Within r²SCAN+rVV10, the reaction Al-O + NH3 → Al-NH2 + H-O of one molecule with one Al-O bond in amorphous LaAlO3 (at one 1.76 Å bond picked as typical, with the attacked Al bonded to 4 O, and the leaving O to 2 Al and 1 La at angles of 120° and 134° to the bond) (remark: not checked against measurements; a learned potential made the glass; other bonds change too; the search is unsure in glasses with a metal) is found to have a relative energy ΔE of the reactant complex (free gas + empty glass = 0) of 1.72 eV.
A loss peak (mostly the O-H stretch of OH bonded to Hf) in the infrared difference spectrum (after less before, reacting groups only, field normal to the surface, 20 cm-1 line width) of the step O-H* + Si2Cl6 → O-Si(SiCl3)Cl2* + HCl (SiCl3 = trichlorosilyl) on OH-covered monoclinic HfO2(-111) (2.3 terminal OH nm⁻², 2.3 bridging OH nm⁻²) (1.3 nm² cell) was studied in r²SCAN+rVV10 (remark: not checked against measurements; the product may have lower forms), where its integrated IR intensity of a single line as high as the loss peak, per cell equals 13 km/mol.